DFT results

- Al2Co7 [P-3m1], spin-restricted: r2SCAN-L (remark: doubtful: it includes the strain energy of another functional's geometry) total energy with respect to the ferromagnetically initialised solution 335.7 meV per Co atom
- Co6SeSnTe [I4mm], spin-restricted: HSE06 (remark: doubtful: it includes the strain energy of another functional's geometry) total energy with respect to the ferromagnetically initialised solution 549.2 meV per Co atom
- CoGeLa [P4/nmm], spin-restricted: HISS (remark: doubtful: it includes the strain energy of another functional's geometry) total energy with respect to the ferromagnetically initialised solution 819.9 meV per Co atom
- La2Co2SiGeP2 [P21/m], spins alternating (010) planes: HISS (remark: doubtful: it includes the strain energy of another functional's geometry) total energy with respect to the ferromagnetically initialised solution 113.4 meV per Co atom
- SrMgCoGa2 [P4/mmm], spins alternating (110) planes: r2SCAN (remark: doubtful: it includes the strain energy of another functional's geometry) total energy with respect to the ferromagnetically initialised solution 106.6 meV per Co atom
- HfCo8 [I4/mmm], spins alternating (001) planes: r2SCAN (remark: doubtful: it includes the strain energy of another functional's geometry) total energy with respect to the ferromagnetically initialised solution 408.6 meV per Co atom
- cubic Laves phase Co2Sc, spin-restricted: r2SCAN (remark: doubtful: it includes the strain energy of another functional's geometry) total energy with respect to the ferromagnetically initialised solution 197.1 meV per Co atom
- ordered Ta0.75Nb0.25Co2Ga [Pm-3m], spin-restricted: LDA (remark: doubtful: it includes the strain energy of another functional's geometry) total energy with respect to the ferromagnetically initialised solution 7.46 meV per Co atom
- Co2GaSc3 [P4/mmm], spin-restricted: r2SCAN (remark: doubtful: it includes the strain energy of another functional's geometry) total energy with respect to the ferromagnetically initialised solution 212.1 meV per Co atom
- ClCoO3Sr2 [P4/nmm], antiferromagnetic order between adjacent (100) planes: r2SCAN total energy with respect to the ferromagnetically initialised solution 1.17 meV per Co atom
- Co2Pt5Zr [I4/mmm], antiferromagnetic order between adjacent (100) planes: HSE12s (remark: doubtful: it includes the strain energy of another functional's geometry) total energy with respect to the ferromagnetically initialised solution 15.41 meV per Co atom
- ordered Y2Co2In0.5Ga0.5 [C2], spin-restricted: rMS-RPBEl (remark: doubtful: it includes the strain energy of another functional's geometry) total energy with respect to the ferromagnetically initialised solution 47.52 meV per Co atom
- CoHf2In [P4/mmm], spin-restricted: HISS (remark: doubtful: it includes the strain energy of another functional's geometry) total energy with respect to the ferromagnetically initialised solution 1127 meV per Co atom
- Co3Ge [Cmcm], spin-restricted: RPA@PBEsol (remark: doubtful: it includes the strain energy of another functional's geometry) total energy with respect to the ferromagnetically initialised solution 143.6 meV per Co atom
- Y3CoGaS7 [P63], spins alternating (0001) planes: SOGGA (remark: doubtful: it includes the strain energy of another functional's geometry) total energy with respect to the ferromagnetically initialised solution -325.2 meV per Co atom
- AuCo4 [I4/m], antiferromagnetic order between adjacent (001) planes: HISS (remark: doubtful: it includes the strain energy of another functional's geometry) total energy with respect to the ferromagnetically initialised solution 200.1 meV per Co atom